DFT results

At the r²SCAN+rVV10//rev-vdW-DF2 level, HCOOH on EtCp-precovered Ru(0001) (1.9 EtCp/nm²) (1.59 nm² of surface per periodic cell) (remark: the same calculation in rev-vdW-DF2 missed its lab check on clean surfaces; the clean surface's cell may differ in width) shows a ΔΔE_ads vs. clean surface (positive = weaker binding) of 0.10 eV.

At the optB88-vdW//rev-vdW-DF2 level, Co(CH3NC(CH3)NCH2) adsorbed on Co/Si-terminated CoSi(100) precovered with 6.8 SiCl per nm² (1.17 nm² cell) (remark: the same calculation in rev-vdW-DF2 missed its lab check on clean surfaces; the layer has a lower arrangement that the search missed; it binds differently on the clean surface) shows a ΔΔE_ads vs. clean surface (positive = weaker binding) of 0.20 eV.

At the rev-vdW-DF2 level, Ni(CH2CHCH2)Cp adsorbed on Al/Ni-terminated NiAl(110) precovered with 0.6 Ni(Cp) per nm² (1.64 nm² of surface per periodic cell) (remark: this method missed its lab check on clean surfaces; the clean surface's cell may differ in width) shows a ΔΔE_ads vs. clean surface (positive = weaker binding) of -0.11 eV.

At the rev-vdW-DF2 level, H adatom on Mo(110) precovered with 4.6 H atoms per nm² (1.75 nm² of surface per periodic cell) (remark: this method missed its lab check on clean surfaces; the clean surface's cell may differ in width) shows a ΔΔE_ads vs. clean surface (positive = weaker binding) of -0.03 eV.

At the rev-vdW-DF2 level, atomic H adsorbed on Ni-terminated δ-Ni2Si(100) (axes b < a < c) precovered with 1.9 (EtCp) per nm² (1.57 nm² cell) (remark: this method missed its lab check on clean surfaces; the clean surface's cell may differ in width) shows a ΔΔE_ads vs. clean surface (positive = weaker binding) of 0.14 eV.

At the optB88-vdW//rev-vdW-DF2 level, adsorbed Si3H8 on NiSi(111) (mixed Ni/Si termination, 2.6 Si/nm² preadsorbed) (1.16 nm² of surface per periodic cell) (remark: the same calculation in rev-vdW-DF2 missed its lab check on clean surfaces; an adsorbed state may be short-lived) shows a ΔΔE_ads vs. clean surface (positive = weaker binding) of 0.03 eV.

At the r²SCAN+rVV10//rev-vdW-DF2 level, atomic H on the Si-terminated C54-TiSi2(111) surface precovered with 15.4 Si atoms/nm² (1.82 nm² of surface per periodic cell) (remark: the same calculation in rev-vdW-DF2 missed its lab check on clean surfaces; the surface itself rearranges; the layer rearranges into a lower form than its reference; the layer is metastable; the clean surface's cell may differ in width) shows a ΔΔE_ads vs. clean surface (positive = weaker binding) of -0.21 eV.

According to optB88-vdW//rev-vdW-DF2, Al(CH3)3 on Al-terminated θ-CuAl2(001) with 8.2 preadsorbed Cl atoms per nm² (1.46 nm² of surface per periodic cell) (remark: the same calculation in rev-vdW-DF2 missed its lab check on clean surfaces; the surface itself rearranges; it binds differently on the clean surface) has a ΔΔE_ads vs. clean surface (positive = weaker binding) of 0.18 eV.

At the RPBE//rev-vdW-DF2 level, SiHCl2 adsorbed on Si-terminated CoSi2(111) precovered with 6.3 CH2CHCH2 per nm² (1.12 nm² cell) (remark: the same calculation in rev-vdW-DF2 missed its lab check on clean surfaces; the surface itself rearranges; an adsorbed state may be short-lived; the search may have missed a lower arrangement of the layer; it binds differently on the clean surface) shows a ΔΔE_ads vs. clean surface (positive = weaker binding) of 2.01 eV.

According to optB88-vdW//rev-vdW-DF2, PF3(ads) on P-precovered Rh(111) with an P areal density of 5.1 × 10^14 cm⁻² (1.57 nm² of surface per periodic cell) (remark: the same calculation in rev-vdW-DF2 missed its lab check on clean surfaces; the surface itself rearranges; the clean surface's cell may differ in width) has a ΔΔE_ads vs. clean surface (positive = weaker binding) of 0.36 eV.

According to r²SCAN+rVV10//rev-vdW-DF2, Ru(chd)(CO)3 adsorbed on Al-terminated RuAl(100) precovered with 14.9 Al per nm² (1.61 nm² cell, chd: 1,3-cyclohexadiene) (remark: the same calculation in rev-vdW-DF2 missed its lab check on clean surfaces; the surface itself rearranges; the layer is metastable; it binds differently on the clean surface) has a ΔΔE_ads vs. clean surface (positive = weaker binding) of -0.11 eV.

At the r²SCAN+rVV10//rev-vdW-DF2 level, cyclo[CCH2CH2CHCHCH2CH2CH] adsorbed on Ir(111) precovered with 5.0 O per nm² (1.61 nm² cell) (remark: the same calculation in rev-vdW-DF2 missed its lab check on clean surfaces; the clean surface's cell may differ in width) shows a ΔΔE_ads vs. clean surface (positive = weaker binding) of 0.15 eV.